Calculated properties

With r2SCAN+U, we obtain for AlCrF<sub>6</sub> [R-3, No. 148] (at 600 K) a third- to second-order force ratio F<sub>3</sub>/F<sub>2</sub> in percent at classical thermal displacements of 22, a percent of heat-carrying phonon scattering due to four-phonon processes of 12 and a percentage contribution of tunneling to thermal conductivity of 9. With r2SCAN+rVV10, we obtain for K<sub>2</sub>AgSb [Cmcm, No. 63] (at 300 K) a third- to second-order force ratio F<sub>3</sub>/F<sub>2</sub> in percent at classical thermal displacements of 26, a percent of heat-carrying phonon scattering due to four-phonon processes of 14 and a percentage contribution of tunneling to thermal conductivity of 9. Calculations on Sn<sub>3</sub>O<sub>4</sub> [P2<sub>1</sub>/c, No. 14] (at 600 K) with r2SCAN+rVV10 yield a third- to second-order force ratio F<sub>3</sub>/F<sub>2</sub> in percent at classical thermal displacements of 23, a percent of heat-carrying phonon scattering due to four-phonon processes of 9 and a percentage contribution of tunneling to thermal conductivity of 7. With r2SCAN+rVV10, we obtain for CeSI [Pbca, No. 61] (at 300 K) a third- to second-order force ratio F<sub>3</sub>/F<sub>2</sub> in percent at classical thermal displacements of 18, a percent of heat-carrying phonon scattering due to four-phonon processes of 6 and a percentage contribution of tunneling to thermal conductivity of 13. Calculations on Al<sub>6</sub>C<sub>3</sub>N<sub>2</sub> [R-3m, No. 166] (at 600 K) with DFT (r2SCAN) yield a third- to second-order force ratio F<sub>3</sub>/F<sub>2</sub> in percent at classical thermal displacements of 19, a percent of heat-carrying phonon scattering due to four-phonon processes of 7 and a percentage contribution of tunneling to thermal conductivity of 4. Calculations on BaSr<sub>5</sub>Te<sub>6</sub> [C2/m, No. 12] (at 600 K) with r2SCAN+rVV10 yield a third- to second-order force ratio F<sub>3</sub>/F<sub>2</sub> in percent at classical thermal displacements of 29 and a percent of heat-carrying phonon scattering due to four-phonon processes of 20. With r2SCAN+U, we obtain for NiTi<sub>2</sub>O<sub>2</sub>(PO<sub>4</sub>)<sub>2</sub> [P2<sub>1</sub>/c, No. 14] (at 600 K) a third- to second-order force ratio F<sub>3</sub>/F<sub>2</sub> in percent at classical thermal displacements of 19, a percent of heat-carrying phonon scattering due to four-phonon processes of 16 and a percentage contribution of tunneling to thermal conductivity of 26. With r2SCAN+U, we obtain for Mg<sub>3</sub>VO<sub>4</sub> [P2/c, No. 13] (at 300 K) a third- to second-order force ratio F<sub>3</sub>/F<sub>2</sub> in percent at classical thermal displacements of 13 and a percent of heat-carrying phonon scattering due to four-phonon processes of 6.